First-principles data

compound & system & functional & remark & Hirshfeld charge on the Ta atom [e] & Hirshfeld charge on the ethyl ligand [e] & Hirshfeld charge on each Cl atom [e] & Hirshfeld spin population on the Ta atom & Hirshfeld spin population on the ethyl ligand & Hirshfeld spin population on each Cl atom \\
\hline
gaseous TaEtCl2 & name: dichloro(ethyl)tantalum & ωB97X-D3(BJ) & a ground state's spin is unsure & 0.49 & -0.15 & -0.17 & 1.83 & 0.10 & 0.02 \\